{"compound": "HfO2", "space_group": "Pca21", "system": "Sr on Hf's site next to Sr on Hf's site, charge -1, spin 1/2, about C1 symmetry, nucleus: Sr with 8 O at 2.31 to 3.12 Å, part of the defect, 3.35 Å from the atom with the most spin", "method": "HSE06", "remark": "the electron may be partly the host's own; the isotropic part lacks core polarization", "principal ⁸⁷Sr hyperfine value (smallest in size) [MHz]": 0.07, "principal ⁸⁷Sr hyperfine value (middle in size) [MHz]": 0.08, "principal ⁸⁷Sr hyperfine value (largest in size) [MHz]": -0.09}